With DFT-PBEsol, we obtain for WNb2Mo3 (space group P4/mmm) (remark: without LO-TO splitting) a maximum zone-center phonon frequency (no LO-TO splitting) of 264 cm⁻¹.